When the copper tin oxide Cu2Sn2O5 (P1) is calculated with r²SCAN+rVV10, the largest site-resolved magnetic moment is 0.60 μB, the Fermi-level spin polarization magnitude is 0.00 % and the FM stabilisation energy against the most favourable competing order is -32 meV per magnetic atom.
We ran r2SCAN meta-GGA on the hafnium iron silicide HfFeSi3 (Pba2) and found that its formation enthalpy is -0.4 eV atom⁻¹.
We ran r2SCAN meta-GGA on the yttrium beryllium silicide Y2BeSi2 (Amm2) and found that its net magnetization is 0.0 μ_B/atom.
When the strontium iridium oxide Sr3IrO5 (Pcca) is calculated with r2SCAN meta-GGA, the net magnetization is 0.0 μ_B/atom.